Bi4SnSe4 (C2/m) was studied in LDA, where its calculated band gap equals 0.00 eV.
Within r2SCAN+rVV10, InGaAl4Se6 (Cm) (+2.25% shear, axes [010] and [001]) is found to have a calculated band gap of 1.97 eV.
Within r2SCAN, BaSrSi4 (P6/mmm) (fixed BaCaSi4 cell) is found to have a calculated band gap of 0.00 eV.
Within GLLB-SC, NaSrZrBiO6 (F-43m) is found to have a calculated band gap of 3.67 eV.